{"compound": "CaNbO3", "space_group": "R-3c, no. 167", "method": "r2SCAN", "Nb magnetic moment [Bohr magnetons]": 0.08}
{"compound": "BiBr6Cs3", "space_group": "P42/m, no. 84", "method": "r2SCAN+rVV10", "5p orbital population per Cs atom (occupied states)": 6.0, "normalized first moment of the occupied Cs 5p projected density of states about the VBM [eV]": -6.77, "6s orbital population per Bi atom (occupied states)": 2.0, "normalized first moment of the occupied Bi 6s projected density of states about the VBM [eV]": -9.10, "6p orbital population per Bi atom (occupied states)": 2.0, "4p orbital population per Br atom (occupied states)": 5.6}
{"compound": "C8H10CoN4O6S2", "space_group": "P-1", "method": "r2SCAN+rVV10", "C11 [GPa]": 66.4, "C12 [GPa]": 33.4, "C13 [GPa]": 22.0, "C22 [GPa]": 41.8, "C23 [GPa]": 30.2, "C33 [GPa]": 63.3}
{"compound": "GeO6Se2", "space_group": "Pa-3, no. 205", "method": "r2SCAN", "C11 [GPa]": 93.7, "C12 [GPa]": 47.3, "C44 [GPa]": 67.3}
{"compound": "Ca3MgSr2", "space_group": "Cmmm, no. 65", "method": "r2SCAN", "color coordinate L*": 87, "a* value": 0.00, "b* value": 9, "C* value in CIELAB color space": 9}
{"compound": "InPt5Si", "space_group": "P4/mmm, no. 123", "method": "r2SCAN", "nearest-neighbour Pt–Si distance [angstrom]": 2.45, "nearest-neighbour Pt–In distance [angstrom]": 2.80}
{"compound": "Ca3I8Na2", "space_group": "C2/m, no. 12", "method": "r2SCAN", "r²SCAN energy gap without spin-orbit interaction [eV]": 4.28}
{"compound": "ErHo2O6Rb3", "space_group": "C2/m, no. 12", "method": "r2SCAN", "heat of formation [eV/atom]": -3.00}